Simulation summary

triclinic CdBi4O8 (space group P-1, No. 2) / r2SCAN / theoretical smallest direct band-gap energy Eg,dir: 1.46 eV
BaSiO3 (space group P212121) / HSE06 / theoretical smallest direct band-gap energy Eg,dir: 6.50 eV / theoretical SOC-corrected band gap: 6.37 eV